DFT results

Pt2Co5Ni3 [P3m1] (P = 10 GPa) was studied in GGA-PBEsol, where its electronic density of states near the Fermi level (within about 0.2 eV) equals 1.027 states/eV per atom, its spin polarization around the Fermi energy equals -67.51 % and its max. atomic spin moment m_s equals 1.794 Bohr magnetons.

Co2PdFe4 [I4mm] (-0.8% biaxial strain parallel to (110)) was studied in r²SCAN, where its electronic density of states near the Fermi level (within about 0.2 eV) equals 0.502 states/eV per atom, its spin polarization around the Fermi energy equals -52.48 %, its max. atomic spin moment m_s equals 3.111 Bohr magnetons, its strain energy E_s equals 1.518 meV/atom and its average of the two in-plane principal stresses (tension taken as positive) equals -2.647 GPa.

Hg7Cu [I4/mmm] was studied in HSE, where its electronic density of states near the Fermi level (within about 0.2 eV) equals 0.266 states/eV per atom.

Ti4CN3 [Cmmm] was studied in revTPSS, where its electronic density of states near the Fermi level (within about 0.2 eV) equals 0.364 states/eV per atom.

Within GGA-PBEsol, Sc2GaZn [Fm-3m] is found to have an electronic density of states near the Fermi level (within about 0.2 eV) of 0.672 states/eV per atom and an average Fermi velocity of 3.038 10⁵ m/s.

Within AM05, FeAlGe [I4mm] is found to have an electronic density of states near the Fermi level (within about 0.2 eV) of 0.315 states/eV per atom, an average Fermi velocity of 3.864 10⁵ m/s, a spin polarization around the Fermi energy of 41.57 % and a max. atomic spin moment m_s of 1.104 Bohr magnetons.

Within HISS, Zr6Ge2N [P-31m] is found to have an electronic density of states near the Fermi level (within about 0.2 eV) of 0.537 states/eV per atom.

Within r2SCAN+SOC, RuCu3Al3 [R3m] is found to have an electronic density of states near the Fermi level (within about 0.2 eV) of 0.519 states/eV per atom.

CaLaFe4Pb4 [P4/mmm] was studied in vdW-DF2, where its electronic density of states near the Fermi level (within about 0.2 eV) equals 0.796 states/eV per atom, its spin polarization around the Fermi energy equals -24.16 % and its max. atomic spin moment m_s equals 2.686 Bohr magnetons.

Within optB88-vdW, Au2Ag2Ga [P4/mbm] (-2% uniaxial strain along [110]) is found to have an electronic density of states near the Fermi level (within about 0.2 eV) of 0.301 states/eV per atom.

Within GGA-PBEsol, ZrCo4Al5 [P4/mmm] is found to have an electronic density of states near the Fermi level (within about 0.2 eV) of 0.465 states/eV per atom.

V2CoGa [Immm] was studied in r²SCAN, where its electronic density of states near the Fermi level (within about 0.2 eV) equals 0.912 states/eV per atom and its average Fermi velocity equals 2.558 10⁵ m/s.

V7Ag [I4/mmm] was studied in r2SCAN+rVV10 (remark: doubtful: the average over energy may be far from the value at the Fermi level itself, and can even change the other way), where its electronic density of states near the Fermi level (within about 0.2 eV) equals 1.007 states/eV per atom.

InBAs2 [P3m1] was studied in SOGGA11, where its electronic density of states near the Fermi level (within about 0.2 eV) equals 0.298 states/eV per atom.

ScMnGe [P-62m] was studied in HSE, where its electronic density of states near the Fermi level (within about 0.2 eV) equals 0.283 states/eV per atom, its spin polarization around the Fermi energy equals -63.24 % and its max. atomic spin moment m_s equals 4.185 Bohr magnetons.

Within GGA-PBEsol, U2TlSe6 [Immm] (+1.2% biaxial strain parallel to (001)) is found to have an electronic density of states near the Fermi level (within about 0.2 eV) of 1.504 states/eV per atom, a spin polarization around the Fermi energy of 92.03 %, a max. atomic spin moment m_s of 1.700 Bohr magnetons, a strain energy E_s of 3.001 meV/atom and an average of the two in-plane principal stresses (tension taken as positive) of 1.410 GPa.

Within LDA, Mo2GaC MAX phase [P63/mmc] (-2.4% uniaxial strain along [0001]) is found to have an electronic density of states near the Fermi level (within about 0.2 eV) of 0.568 states/eV per atom.

Pt2Co7Ni [P3m1] (at 20 GPa) was studied in r²SCAN, where its electronic density of states near the Fermi level (within about 0.2 eV) equals 0.612 states/eV per atom, its spin polarization around the Fermi energy equals -57.48 % and its max. atomic spin moment m_s equals 1.884 Bohr magnetons.

Within r²SCAN, hcp Ru ((0001)-plane biaxial strain: +1.6%, cell clamped out of plane) is found to have an electronic density of states near the Fermi level (within about 0.2 eV) of 0.799 states/eV per atom, an average Fermi velocity of 6.860 10⁵ m/s, a strain energy E_s of 15.80 meV/atom and an average of the two in-plane principal stresses (tension taken as positive) of 11.55 GPa.

Mn3Fe2Ni [P3m1] was studied in GGA-PBEsol, where its electronic density of states near the Fermi level (within about 0.2 eV) equals 1.245 states/eV per atom, its spin polarization around the Fermi energy equals -2.55 %, its G_VRH equals 146.6 GPa, its VRH Young's modulus equals 368.6 GPa, its C11 equals 502.4 GPa and its C12 equals 168.9 GPa.

FeCoPd6 [P4/mmm] (P = 10 GPa) was studied in MS-PBEl, where its electronic density of states near the Fermi level (within about 0.2 eV) equals 0.744 states/eV per atom, its spin polarization around the Fermi energy equals -29.60 % and its max. atomic spin moment m_s equals 3.361 Bohr magnetons.

Within GGA-PBEsol, IrPt [R-3m] is found to have an electronic density of states near the Fermi level (within about 0.2 eV) of 1.314 states/eV per atom, an average Fermi velocity of 4.906 10⁵ m/s, a G_VRH of 146.9 GPa, a VRH Young's modulus of 385.0 GPa, an energy relative to the I41/amd phase of 16.80 meV/atom and a Voigt-Reuss-Hill Poisson ratio ν_VRH of 0.311.

ZnRhSi2 [P4/nmm] was studied in r2SCAN+SOC, where its electronic density of states near the Fermi level (within about 0.2 eV) equals 0.280 states/eV per atom.

Within optB88-vdW+SOC, Fe7Al2 [P-3m1] is found to have an electronic density of states near the Fermi level (within about 0.2 eV) of 0.912 states/eV per atom, a max. atomic spin moment m_s of 2.225 Bohr magnetons and a largest magnitude of the atomic orbital moment μ_L of 0.063 Bohr magnetons.

Within r²SCAN, TaCo3 [P63/mmc] is found to have an electronic density of states near the Fermi level (within about 0.2 eV) of 0.802 states/eV per atom, a G_VRH of 140.4 GPa, a VRH Young's modulus of 359.8 GPa, a C11 of 466.4 GPa, a C12 of 194.0 GPa and a C13 of 155.8 GPa.

LaLiCu2Ni2 [P-3m1] (-1% biaxial strain parallel to (10-10)) was studied in r²SCAN, where its electronic density of states near the Fermi level (within about 0.2 eV) equals 0.523 states/eV per atom, its strain energy E_s equals 1.103 meV/atom and its average of the two in-plane principal stresses (tension taken as positive) equals -1.021 GPa.

Ti5Al2C3 MAX phase (+2% [11-20] uniaxial strain, lateral dimensions fixed) was studied in HSE, where its electronic density of states near the Fermi level (within about 0.2 eV) equals 0.228 states/eV per atom, its strain energy E_s equals 5.887 meV/atom and its tension-positive uniaxial stress equals 7.106 GPa.

Nb5Ir [C2/m] was studied in HSE, where its electronic density of states near the Fermi level (within about 0.2 eV) equals 0.444 states/eV per atom.

Fe3Co3Pd4 [P3m1] was studied in HSE12s, where its electronic density of states near the Fermi level (within about 0.2 eV) equals 0.315 states/eV per atom, its spin polarization around the Fermi energy equals -31.51 % and its max. atomic spin moment m_s equals 3.583 Bohr magnetons.

Within WC, ordered AlP0.8Sb0.2 [R3m] (+1.5% axial strain in the [0001] direction) is found to have an electronic density of states near the Fermi level (within about 0.2 eV) of 0.049 states/eV per atom.

Y2CoPdC [P4/mmm] (-1% biaxial strain in the (001) plane) was studied in LDA, where its electronic density of states near the Fermi level (within about 0.2 eV) equals 0.485 states/eV per atom.

Pd2Te3 [R-3m] was studied in r2SCAN+rVV10, where its electronic density of states near the Fermi level (within about 0.2 eV) equals 0.494 states/eV per atom, its G_VRH equals 26.64 GPa, its VRH Young's modulus equals 71.82 GPa, its C11 equals 118.0 GPa, its C12 equals 62.36 GPa and its C13 equals 65.87 GPa.